Calculated properties

nickel molybdenum fluoride (NiMoF$_{6}$) (space group R-3, #148) / MACE-MPA-0 (machine-learned potential) / c$_{44}$: 32.56 GPa / Poisson's ratio from the Hill-averaged bulk and shear moduli: 0.132 / longitudinal sound velocity v$_{l}$ (polycrystalline): 3.865 km s⁻¹ / isotropic aggregate V$_{S}$: 2.518 km s⁻¹ / θ$_{D}$^el: 338.9 K
LaH$_{2}$I (space group R-3m, #166), +3% shear strain between [11-20] and [1-100] / rSCAN / computed direct gap E$_{g}$,dir: 2.910 eV
CaAgZnSi2 (space group I-4m2), -1.5% biaxial strain in the (001) plane / DFT-r2SCAN / average volume per atom: 18.0 Å3/atom
WPtNi2 (space group I-4m2) / DFT-r2SCAN (remark: without LO-TO splitting) / top zone-centre optical mode: 253 cm-1